First-principles data

| Compound | Space group | Case | Functional | Energy of adsorption of H2O from the Heyd–Scuseria–Ernzerhof (HSE06) functional [eV] |
|---|---|---|---|---|
| CdCoS2 | Pna21 | (100) surface plane, slab: large | the study of adsorption in HSE06 (starting from r²SCAN+rVV10's structures) | -0.66 |
| AgCuZnSiS4 | I-4 | (110) surface plane, slab: large | the study of adsorption in HSE06 (starting from r²SCAN's structures) | -1.03 |